Calculated properties

DFT-r2SCAN run on BaRu2In9 (P6/mmm) finished: absorption of a small sphere in water (400 to 700 nm) = 12 μm²/μm³, absorption of a small sphere in water (700 to 1350 nm) = 3.2 μm²/μm³